When MnCoP2 [Pmc21] is calculated with r²SCAN, the formation energy per atom is -0.5 eV/atom. When Cd2BiBr [Pna21] is calculated with r²SCAN+rVV10, the formation energy per atom is -0.3 eV/atom. We ran r²SCAN on TiIn2Sn [Pmma] and found that its formation energy per atom is -0.2 eV/atom. When LiCu4AlO8 [F-43m] is calculated with r²SCAN+U, the formation energy per atom is -1.2 eV/atom.